InGe [I-4m2] | PET-OMat-S (machine-learned potential) (remark: without LO-TO splitting) | highest Γ-point phonon frequency: 129 1/cm
ordered Zr₀.₅Ti₀.₅Se₂, atomically thin sheet, isotropic in-plane strain of +1.6% | PET-OMat-S (machine-learned potential) (remark: without LO-TO splitting) | highest Γ-point phonon frequency: 264 1/cm
Al1 Ga1 N1 P1 [P3m1], -2.4% [11-20] uniaxial strain | LDA (remark: without LO-TO splitting) | highest Γ-point phonon frequency: 672 1/cm
C1 Si9 [I-4m2] | GFN1-xTB (tight binding) (remark: without LO-TO splitting) | highest Γ-point phonon frequency: 485 1/cm